Calculated properties

Compound & Case & Functional & Remark & Electron ionization (EI) cross-section peak energy [eV] \\
\hline
gaseous SeOF4 & name: tetrafluorooxoselenium & binary-encounter-Bethe (BEB) theory on G0W0 levels//ωB97X-D3(BJ) & not checked against measurements & 114 \\
gaseous In(SiH3) & name: (silyl)indium & binary-encounter-Bethe (BEB) theory on G0W0 levels//ωB97X-D3(BJ) & not checked against measurements & 56 \\
gaseous SnF4(AsH3) & name: (arsine)tetrafluorotin & binary-encounter-Bethe (BEB) theory on G0W0 levels//ωB97X-D3(BJ) & not checked against measurements & 94 \\
gaseous BH(tBu)2 & name: bis(tert-butyl)borane & binary-encounter-Bethe (BEB) theory on G0W0 levels//ωB97X-D3(BJ) & not checked against measurements & 72 \\
gaseous MgBr2 & name: magnesium dibromide & binary-encounter-Bethe (BEB) theory on G0W0 levels//ωB97X-D3(BJ) & not checked against measurements & 56 \\
gaseous ZnEt2(PMe3) & name: diethyl(trimethylphosphine)zinc & binary-encounter-Bethe (BEB) theory on G0W0 levels//ωB97X-D3(BJ) & not checked against measurements & 74 \\
gaseous tBuNH2 & name: tert-butylamine & binary-encounter-Bethe (BEB) theory on G0W0 levels//ωB97X-D3(BJ) & not checked against measurements & 74 \\
gaseous AsHI & name: hydridoiodoarsenic & binary-encounter-Bethe (BEB) theory on G0W0 levels//ωB97X-D3(BJ) & not checked against measurements & 52 \\
gaseous Zn(OH)2 & name: dihydroxozinc & binary-encounter-Bethe (BEB) theory on G0W0 levels//ωB97X-D3(BJ) & not checked against measurements & 105 \\
gaseous CHFClBr & name: bromochlorofluoromethane & binary-encounter-Bethe (BEB) theory on G0W0 levels//ωB97X-D3(BJ) & not checked against measurements & 76 \\
gaseous AsCl2(SMe) & name: dichloro(methanethiolato)arsine & binary-encounter-Bethe (BEB) theory on G0W0 levels//ωB97X-D3(BJ) & not checked against measurements & 65 \\
gaseous SiBr2I & name: dibromoiodosilyl radical & binary-encounter-Bethe (BEB) theory on G0W0 levels//ωB97X-D3(BJ) & not checked against measurements & 57 \\
gaseous Si(OMe)3(O2CH) & name: (formato)trimethoxysilane & binary-encounter-Bethe (BEB) theory on G0W0 levels//ωB97X-D3(BJ) & not checked against measurements & 86 \\
gaseous Ga(O2CH) & name: (formato)gallium & binary-encounter-Bethe (BEB) theory on G0W0 levels//ωB97X-D3(BJ) & not checked against measurements & 88 \\
gaseous SiCl3(hfac) & name: trichloro(hexafluoroacetylacetonato)silane & binary-encounter-Bethe (BEB) theory on G0W0 levels//ωB97X-D3(BJ) & not checked against measurements & 92 \\
gaseous Si(vinyl)F3 & name: trifluoro(vinyl)silane & binary-encounter-Bethe (BEB) theory on G0W0 levels//ωB97X-D3(BJ) & not checked against measurements & 95 \\
gaseous GeMe3(NiPr2) & name: (diisopropylamino)trimethylgermane & binary-encounter-Bethe (BEB) theory on G0W0 levels//ωB97X-D3(BJ) & not checked against measurements & 70 \\
gaseous Sb(NCO)3 & name: tris(isocyanato)antimony & binary-encounter-Bethe (BEB) theory on Hartree-Fock orbitals with an ωB97M-V threshold & not checked against measurements & 91 \\
gaseous tBuBr & name: tert-butyl bromide & binary-encounter-Bethe (BEB) theory on G0W0 levels//ωB97X-D3(BJ) & not checked against measurements & 69 \\
gaseous GeMe3(dmae) & name: (2-dimethylaminoethoxy)trimethylgermane & binary-encounter-Bethe (BEB) theory on G0W0 levels//ωB97X-D3(BJ) & not checked against measurements & 73 \\
gaseous P(NH2)(OtBu)2 & name: aminobis(tert-butoxy)phosphine & binary-encounter-Bethe (BEB) theory on G0W0 levels//ωB97X-D3(BJ) & not checked against measurements & 76 \\
gaseous PCl2(SH) & name: dichloro(sulfanyl)phosphine & binary-encounter-Bethe (BEB) theory on G0W0 levels//ωB97X-D3(BJ) & not checked against measurements & 64 \\
gaseous GaMe3(PH3) & name: trimethyl(phosphine)gallium & binary-encounter-Bethe (BEB) theory on G0W0 levels//ωB97X-D3(BJ) & not checked against measurements & 68 \\
gaseous Si(NH2)3 & name: triamidosilicon & binary-encounter-Bethe (BEB) theory on G0W0 levels//ωB97X-D3(BJ) & not checked against measurements & 71 \\